Simulation summary

SiClOC(CH3)(CHC(CH3)(O)) adsorbed on Sc/Si-terminated ScSi(010) (axes c < a < b)
functional: RPBE//rev-vdW-DF2
remark: the same calculation in rev-vdW-DF2 missed its lab check; the program warned about an electronic state
ΔE$_f$ (references: CH$_4$(g), H$_2$O(g), SiH$_4$(g), HCl(g), H$_2$(g)): 3.62 eV

substitutional Ti on the Cu site in amorphous Cu$_{50}$Ta$_{50}$, sample mean, one value per site
functional: RPBE on r²SCAN geometries
remark: not checked against measurements; a learned potential made the glass; only 1 site gave a value; sites were chosen for an easy hop of the host's atom
migration barrier into a neighboring Cu vacancy: 0.50 eV

a 6-atom Au cluster on bare GaAs(110), unreacted with the surface
functional: rev-vdW-DF2
remark: the same calculation in r2SCAN+rVV10 missed its lab check; the flat form isn't level
energy of the heaped or upright form less the flat-lying form: 0.22 eV

solid Ga(dmap)2(Me), molecular crystal, space group P$\bar{1}$, Z = 2 in the primitive cell
functional: rev-vdW-DF2
minimum intermolecular Ga–C distance: 4.27 Å

amorphous In-Zn oxide (In:Zn = 2:1), O atom (bonded to 3 In and 1 Zn; 2.79 Å from the defect) at interstitial H (charge +1; as a hydroxyl; nearest metals In at 2.6 Å, Zn at 2.6 Å, In at 2.7 Å, In at 3.1 Å and In at 3.2 Å)
functional: DFT (r2SCAN)
remark: such values missed their lab check; a learned potential made the glass; includes a lasting rearrangement of the glass
NQCC C_Q for ¹⁷O: -3.70 MHz
η$_Q$: 0.76

a-SiO$_2$ terminated by OH at an areal density of 4.1 nm⁻², band of the Si-O stretch of OH bonded to Si (mixed with the bend of OH bonded to Si; motion of the slab's own bonds; the highest in wavenumber of 3 such; one mode per cell) at the reacting site after the step O-SiHCl2* + H2O → O-SiHCl(OH)* + HCl (earlier: SiHCl3 binds at O-H and loses Cl as HCl), cell covering 1.5 square nanometres
functional: r²SCAN+rVV10
remark: not checked against measurements; one small patch, and a learned potential made the glass; the product may have lower forms
infrared intensity per cell for polarization perpendicular to the surface: 22 km/mol

fluorite calcium fluoride, N at an interstitial site (N$_{i}$), under the most favourable growth conditions for the dopant, Δμ_N = -1.03 eV relative to the elemental phase
functional: r²SCAN with HSE06 band edges
remark: a lower state may be missing; not checked against measurements
formation energy (charge +2, Fermi level at VBM): 2.37 eV
formation energy (charge +1, Fermi level at VBM): 4.07 eV
formation energy (charge 0, Fermi level at VBM): 7.87 eV
formation energy (charge -1, Fermi level at VBM): 12.65 eV
formation energy (charge -2, Fermi level at VBM): 18.80 eV
formation energy (E$_F$ = E$_g$/2): 7.87 eV

Y- and Nb-codoped o-ZrO$_2$ (Pca2₁), Y at 6.25% and Nb at 6.25% of the cation sublattice, zero external stress, one Zr$_{28}$Y$_2$Nb$_2$O$_{64}$ SQS supercell, one domain, index 1 for the long axis and 3 for the polar axis, pointing along P relative to fluorite
functional: DFT (PBEsol)
remark: not checked against measurements
piezoelectric stress constant e33: -1.61 C/m2
piezoelectric stress constant e31: -1.73 C/m2
piezoelectric stress constant e32: -1.83 C/m2
piezoelectric stress constant e15: -0.27 C/m2
piezoelectric stress constant e24: 0.83 C/m2

product complex (PC) for the ligand exchange WO$_2$Cl$_2$(g) + Al(CH$_3$)$_3$(g) → WO$_2$(CH$_3$)Cl(g) + Al(CH$_3$)$_2$Cl(g), total electron spin 0
functional: PW6B95-D3(BJ)//ωB97X-D3(BJ)
remark: not checked against measurements
enthalpy change from the free reactants at 298 K: -163.5 kJ mol⁻¹

vacuum-separated Hf$_{0.5}$Zr$_{0.5}$O$_2$ (001) slab containing 6 cation layers and constructed from the monoclinic structure (space group P21/c), alternating Hf and Zr planes, 1 × (2 N substituted for 3 O) per 27 Å² cell on each surface
functional: r²SCAN+rVV10
remark: not checked against measurements
cation interlayer relaxation Δd_1,2 vs. bulk (counted from the higher-E$_{vac}$ surface): -3.5 %
cation interlayer relaxation Δd_2,3 vs. bulk (counted from the higher-E$_{vac}$ surface): 0.5 %
cation interlayer relaxation Δd_3,4 vs. bulk (counted from the higher-E$_{vac}$ surface): 1.0 %
cation interlayer relaxation Δd_4,5 vs. bulk (counted from the higher-E$_{vac}$ surface): 0.5 %
cation interlayer relaxation Δd_5,6 vs. bulk (counted from the higher-E$_{vac}$ surface): -6.9 %

gas-phase dissociative ionization e⁻ + SiMe3(iPr) → SiMe3⁺ + iPr + 2 e⁻
functional: ωB97M-V//ωB97X-D3(BJ)
remark: not checked against measurements
thermodynamic threshold (T = 0 K): 9.73 eV

interstitial O in the subsurface of Al/Ir-terminated IrAl(110), most favorable subsurface site in the top 2.15 Å for the most weakly adsorbed atom at a coverage of 9.8 O atoms per nm² (5 per supercell), the rest left on the surface
functional: rev-vdW-DF2
ν$_{min}$(O) (lowest of 3 modes, fixed host): 392 cm^-1
vibrational wavenumber of O in the frozen host (intermediate mode of three): 490 cm^-1
O vib. freq. (fixed host, max. of 3 modes): 571 cm^-1

beta-silicon nitride (space group P6$_3$/m, No. 176), Zr-for-Si substitution (ZrSi), charge -1, spin 1/2, about Cs symmetry, nucleus: N with 3 Si at 1.73 to 1.76 Å, 3.16 Å from the atom with the most spin
functional: DD-PBE0 on HSE06 geometries
isotropic hyperfine parameter A$_{iso}$ of ¹⁴N: 23.6 MHz
¹⁴N dipolar HFCC A$_{dip}$ (A∥ = A$_{iso}$ + 2A_dip): 1.26 MHz
quadrupolar coupling constant C$_Q$ for nitrogen-14: -2.16 MHz
N↑ − N↓ in the atom's Voronoi cell: 0.048 electrons

clean TiN(100), MoOCl4 adsorbed on a full inhibitor layer of pyridine (bound by pyridine → C5H4N* + ½ H2; 4.5 per nm²), less one molecule per cell,, cell footprint 1.78 nm²
functional: r²SCAN+rVV10
remark: not checked against measurements
non-dissociative adsorption energy (negative if bound): -3.06 eV

bare non-crystalline InGaZnO$_4$, surface In atom (bonded to 4 O, and to N of the adsorbate; 1.0 Å below the adsorbate-free surface's top heavy atom) beside intact adsorbed In(NMe2)3, adsorbed at a surface density of 0.86 × 10¹⁴ per cm²
functional: PBEsol ΔSCF on r²SCAN+rVV10 geometries
remark: its lab check passed, but had no case like this; one small patch, and a learned potential made the glass
ΔBE(In 3d5/2) vs. the substrate peak: -0.12 eV

osmium (Os) (space group P6$_3$/mmc, No. 194), freestanding 0.47 nm (10$\bar{1}$0) film, 4 atomic layers thick, both Os surface layers 0.79 Å above the subsurface layer as cut, current in the [0001] direction at 300 K
functional: DFT (r2SCAN)
remark: not checked against measurements
ballistic-limit G/W (chemical potential shift Δμ = -0.2 eV): 9.70 G₀/nm
ballistic-limit G/W (chemical potential shift Δμ = -0.1 eV): 9.30 G₀/nm
ballistic-limit G/W (chemical potential shift Δμ = +0.1 eV): 10.6 G₀/nm
ballistic-limit G/W (chemical potential shift Δμ = +0.2 eV): 9.54 G₀/nm

gaseous CuCl(PH3)⁻, doublet, anion of: chloro(phosphine)copper
functional: ωB97X-D3(BJ)
Cu–Cl distance: 2.182 Å
Cu–P distance: 2.232 Å
angle between the Cu–Cl and Cu–P bonds: 161 deg

ZnEt2 adsorbed on hydroxylated wurtzite ZnO(0001), with 5.6 bridging OH per nm², non-dissociative adsorption, θ = 0.92 nm⁻²
functional: r²SCAN+rVV10
remark: not checked against measurements; the slab has an unscreened polarization field; at best metastable, as a reacted form is lower in r2SCAN+rVV10; a bond of the surface opens
ΔE$_{ads}$ (negative means binding): -1.59 eV

gas-phase dissociative ionization e⁻ + Ir(iPr-amd)(CO) → Ir(CO) + iPr-amd⁺ (rearranged) + 2 e⁻, iPr-amd: N,N'-diisopropylacetamidinato
functional: PBE0-D3(BJ)//ωB97X-D3(BJ)
remark: not checked against measurements
thermodynamic threshold (T = 0 K): 9.23 eV

the gas-phase reaction WO(NH2)4 → WO(NH2)3 + NH2
functional: PBE0-D3(BJ)
remark: not checked against measurements
bond dissociation enthalpy at 298 K: 281.2 kJ mol⁻¹
ΔrS(298 K, 1 bar): 183 J/(mol K)

amorphous SiBCN network in which 8% of the atoms are hydrogen (simulation cell Si$_{28}$B$_{24}$N$_{54}$C$_8$H$_{10}$), reaction Si-C + HF → Si-F + H-C of one molecule with one Si-C bond, at a representative 2.01 Å Si–C bond, with the attacked Si coordinated by 2 N and 2 C, and the leaving C by 4 Si at 91°, 115° and 117° to that bond
functional: r²SCAN+rVV10
remark: the glass is a bond-switching model; this glass's gap and easiest reactions may be those of defects; the molecule splits at another bond first
calculated Γ-point electronic gap of the cell in the reaction's final state: 2.27 eV

gaseous RuFCl2, name: dichlorofluororuthenium
functional: PBE0-D3(BJ)//ωB97X-D3(BJ)
electronic energy of the S = 1/2 state relative to the S = 3/2 state: 0.50 eV

Au$_3$In (space group Pmmn, No. 59), upper face (010), I along [100], single grain, diffuse surfaces (p = 0), lattice parameters with a less than b
functional: r²SCAN + a Boltzmann size-effect model
remark: not checked against measurements; its bulk resistivity comes from a calculation that missed its lab check
film resistivity ρ at t = 5 nm, T = 295 K: 18.4 μΩ-cm
film resistivity ρ at t = 10 nm, T = 295 K: 13.5 μΩ-cm
film resistivity ρ at t = 20 nm, T = 295 K: 11.2 μΩ-cm

amorphous mixed oxide of indium, gallium and zinc in the atomic proportions 2:1:2, O atom (bonded to 2 Ga and 2 Zn at 1.87 to 2.06 Å), quenched sample no. 3, free of defects
functional: DFT (r2SCAN)
remark: such values missed their lab check; a learned potential made the glass
NQCC C_Q for ¹⁷O: 2.46 MHz
η$_Q$: 0.77

gas-phase reaction IrCp(CO)(py) → IrCp(py) + CO, py: pyridine
functional: CCSD(T)//PBE0-D3(BJ)
remark: not checked against measurements
bond dissociation enthalpy at 298 K: 100.4 kJ mol⁻¹

an extra Al atom in amorphous ZrO2, Fermi level at mid-gap
functional: HSE06 on r²SCAN geometries
remark: not checked against measurements; a learned potential made the glass
q of the most stable charge state: 3 e

BN (space group F-43m), slip by 1/2[1-10] on (111), in the shuffle set, under 2% compressive biaxial strain in the plane
functional: DFT (r2SCAN)
modulus of the Burgers vector for this slip: 2.501 Å

gas-phase ion-pair formation e⁻ + Ti(NMe2)(OH) → Ti(OH)⁺ + NMe2⁻ + e⁻
functional: r²SCAN-D4//ωB97X-D3(BJ)
remark: not checked against measurements; an electronic state is unsure
thermodynamic threshold (T = 0 K): 9.56 eV

zinc-blende Ge$_{0.5}$Si$_{0.5}$, Al-for-Ge substitution (AlGe), ordered model, q = -1, n$_{def}$ = 1×10²⁰ cm⁻³, without phonon-carrier scattering
functional: HSE06 (partly with r²SCAN force constants) + T-matrix and Boltzmann transport
remark: the same calculation in r2SCAN missed its lab check on dopants that give free carriers; the real, disordered material conducts heat much less well
lattice thermal conductivity κ$_L$ at room temperature for a boundary mean free path of 20 nm: 9.40 W m⁻¹ K⁻¹
lattice thermal conductivity κ$_L$ at room temperature for a boundary mean free path of 100 nm: 22.7 W m⁻¹ K⁻¹
lattice thermal conductivity κ$_L$ at room temperature for a boundary mean free path of 1000 nm: 49.7 W m⁻¹ K⁻¹

lanthanum-doped wurtzite Al$_{0.75}$Sc$_{0.25}$N (8.33% of cation sites), (0001)-oriented film at +3% biaxial strain, single Al$_{32}$Sc$_{12}$La$_4$N$_{48}$ special quasirandom structure
functional: DFT-LDA
remark: not checked against measurements
static dielectric constant perpendicular to c at fixed strain: 11.71
ε$_{33}$^S (static): 18.78

the second intermediate in the aqueous cleavage of the Ge-O bond of Ge(OH)2F-OGe(OH)3 (a cluster model of GeO2) by HF, 3 further explicit waters, etchant at 1 mol/L, associative path; at this point: adduct
functional: ωB97M-V/SMD//B3LYP-D4
Ge-O WBO (bond to leaving group): 0.72
central Ge atomic charge (IAO): 1.84 e
partial charge on the leaving oxygen from intrinsic atomic orbital analysis: -0.93 e

vacuum-separated HfO$_2$ (110) slab containing 8 cation layers and constructed from the monoclinic structure (space group P21/c), 38 Å² surface cell, each side modified by 1 × (−3 O, +2 N)
functional: PBEsol on r²SCAN+rVV10 geometries
remark: not checked against measurements
specific surface energy (mean of both faces, relative to the crystal and free NH3 and H2O at 0 K): 3.48 J m-2
excess energy over the bulk monoclinic (P21/c) polymorph and free NH$_3$ and H$_2$O molecules at 0 K: 1029.0 meV per cation
formation energy from the clean slab per 2 N substituted for 3 O (NH$_3$ consumed, H$_2$O released, negative if exothermic): 4.615 eV
absolute vacuum-level difference between the two surfaces: 0.00 eV